the cobalt indium gallium oxide CoInGaO4 [R3m] was studied in r2SCAN+U, where its density ρ equals 6.24 g/cm³ and its decomposition energy (negative if stable) equals 10 meV atom⁻¹. the cesium strontium bromide CsSrBr3 [I4/mcm] was studied in HSE06, where its calculated minimum direct energy gap equals 5.72 eV.